Computed values

1. Ca5Te4S in Immm: r²SCAN+rVV10 m_h* (∥ a) 0.23 m_0, hole effective mass along the c axis 0.83 m_0, m*_h,b 0.87 m_0
2. AuH3Rb2 in C2/c: r2SCAN m*_h,b 1.4 m_0, m_h at 13° to the (100) plane normal 2.9 m_0, hole eff. mass (13° from c) 7.3 m_0
3. O8Pd3Sr2 in C2/m: r2SCAN effective mass of holes at 12° to the a-axis 2.3 m_0, hole eff. mass (12° from ab-plane normal) 5.4 m_0, m*_h,b 7.6 m_0
4. YAg3Se3 in P-31m: r2SCAN effective mass of holes in the a–b plane 0.81 m_0, hole effective mass along the c axis 0.60 m_0
5. H2I3Sc in P63/mmc: r²SCAN+rVV10 effective mass of holes in the a–b plane 1.0 m_0, hole effective mass along the c axis 1.6 m_0
6. NaCrP2S6 in P21/c: r2SCAN m*_h,b 4.0 m_0, effective mass of holes at 3° to the a-axis 8.1 m_0, hole eff. mass (3° from ab-plane normal) 27 m_0
7. Li3MnRhO6 in C2: r²SCAN+U m_h at 8° to the (100) plane normal 3.2 m_0, m*_h,b 3.4 m_0, hole eff. mass (8° from c) 5.5 m_0
8. Cl5CsSr2 in Immm: r²SCAN+rVV10 m_h* (∥ a) 5.6 m_0, hole effective mass along the c axis 24 m_0, m*_h,b 38 m_0
9. BiInLa2O7 in Imma: r2SCAN m_h* (∥ a) 0.70 m_0, m*_h,b 1.9 m_0, hole effective mass along the c axis 3.6 m_0
10. Li4O6ReZn in C2: r2SCAN m*_h,b 3.1 m_0, effective mass of holes at 7° to the a-axis 8.4 m_0
11. AsCaNa in Pnma: r2SCAN m*_h,b 0.43 m_0, m_h* (∥ a) 1.0 m_0, hole effective mass along the c axis 2.2 m_0
12. Ca2(SO4)2·H2O in C2: r2SCAN effective mass of holes at 14° to the a-axis 24 m_0, m*_h,b 29 m_0, hole eff. mass (14° from ab-plane normal) 32 m_0